Calculated properties

Ga3AlP2Sb2 (R3m), (11-20) surface, 10.2 Å film by DFT-LDA => calculated VBM–CBM gap 0.5 eV
Rh7Ga (#225), substitutional In on the Ga site, substitution level 1/4 by rev-vdW-DF2 (remark: doubtful: it includes the strain energy of another functional's geometry) => substitutional energy 0.7 eV